DFT-r2SCAN predicts that substitutional bromine on the oxygen site in corundum (aluminum oxide) (charge +1, atom: Al with 5 O at 1.75 to 2.10 Å and 1 Br at 2.31 Å, 2.3 Å from the defect) has a ground-state Bader charge of Al of 2.49 e and an Al Bader charge variation ΔQ with respect to the perfect lattice of -0.02 e.